NaLaS4 [I422] by hybrid DFT (HSE06) => computed band gap 2.2 eV